First-principles data

r2SCAN+rVV10 run on clean Si0.75Ge0.25(001)-2×1, band of the bend of SiH bonded to Ge and two Si (2 modes per cell) at the reacting site after the step Si2H6(g) → Si2H5* + H* (at the two atoms of one dimer (bare Si and bare Si)), 2.4 nm² cell (remark: not checked against measurements; this method's intensities are noisy on Si and Ge, and weak ones by twofold or more; the product may have lower forms) finished: infrared intensity (per cell, field normal to the surface) = 0.1 km/mol